Computed values

La3 Sc1 Se8 Sr3 [No. 166]
functional: r2SCAN+rVV10
width of hyperbolic range: 0.00 eV
mean interband ε2 from 800 to 2500 nm: 1.6

Ca3Cu4Ga2 [C2/m]
functional: r²SCAN
width of hyperbolic range: 0.00 eV
mean interband ε2 from 800 to 2500 nm: 43

SrPt3In2 [P6/mmm]
functional: r²SCAN
width of hyperbolic range: 0.00 eV
mean interband ε2 from 800 to 2500 nm: 34

ZrCo3B2 [R-3m]
functional: r²SCAN
width of hyperbolic range: 0.00 eV
mean interband ε2 from 800 to 2500 nm: 39

In3 La2 Pt4 Si1 [No. 115]
functional: r²SCAN
width of hyperbolic range: 0.00 eV
mean interband ε2 from 800 to 2500 nm: 38

Sr3Ni2Al7 [R-3m]
functional: r²SCAN
width of hyperbolic range: 0.00 eV
mean interband ε2 from 800 to 2500 nm: 36

Ba2 Ga3 Si1 Zn4 [No. 115]
functional: r²SCAN
width of hyperbolic range: 0.00 eV
mean interband ε2 from 800 to 2500 nm: 30

B6 Sc2 Ti1 [No. 191]
functional: r²SCAN
width of hyperbolic range: 0.00 eV
mean interband ε2 from 800 to 2500 nm: 8.2

Ag1 Au2 La3 [No. 123]
functional: r²SCAN
width of hyperbolic range: 0.00 eV
mean interband ε2 from 800 to 2500 nm: 23

Hf4AuAlN2 [P-6m2]
functional: r²SCAN
width of hyperbolic range: 0.00 eV
mean interband ε2 from 800 to 2500 nm: 32

Ir1 Mg1 Sr2 [No. 160]
functional: r2SCAN+rVV10
width of hyperbolic range: 0.00 eV
mean interband ε2 from 800 to 2500 nm: 19

Al6 La2 Pt1 [No. 164]
functional: r²SCAN
width of hyperbolic range: 0.00 eV
mean interband ε2 from 800 to 2500 nm: 41

Au1 C1 Ru1 Y2 [No. 123]
functional: r²SCAN
width of hyperbolic range: 0.00 eV
mean interband ε2 from 800 to 2500 nm: 21

Pt2 Ta1 V5 [No. 115]
functional: r²SCAN
width of hyperbolic range: 0.00 eV
mean interband ε2 from 800 to 2500 nm: 61

Fe1 Ni1 [No. 187]
functional: r²SCAN
width of hyperbolic range: 0.00 eV
mean interband ε2 from 800 to 2500 nm: 34

AlB2-type NbB2 [P6/mmm]
functional: r²SCAN
width of hyperbolic range: 0.00 eV
mean interband ε2 from 800 to 2500 nm: 28

Ag5Sb [Amm2]
functional: r²SCAN
width of hyperbolic range: 0.00 eV
mean interband ε2 from 800 to 2500 nm: 46

B2 Ni8 Si1 [No. 12]
functional: r²SCAN
width of hyperbolic range: 0.00 eV
mean interband ε2 from 800 to 2500 nm: 50

Bi3 Sn1 [No. 59]
functional: r2SCAN+rVV10
width of hyperbolic range: 0.36 eV
mean interband ε2 from 800 to 2500 nm: 46

Cu3 La2 Zn5 [No. 115]
functional: r²SCAN
width of hyperbolic range: 0.00 eV
mean interband ε2 from 800 to 2500 nm: 48

Rh8PdPt2 [C2/m]
functional: r²SCAN
width of hyperbolic range: 0.00 eV
mean interband ε2 from 800 to 2500 nm: 74

BaPdPt2Si2 [P-3m1]
functional: r²SCAN
width of hyperbolic range: 1.51 eV
mean interband ε2 from 800 to 2500 nm: 22

Ca3Ir [Cmcm]
functional: r2SCAN+rVV10
width of hyperbolic range: 0.00 eV
mean interband ε2 from 800 to 2500 nm: 24

Au4 Ca3 Mg1 [No. 123]
functional: r²SCAN
width of hyperbolic range: 0.00 eV
mean interband ε2 from 800 to 2500 nm: 16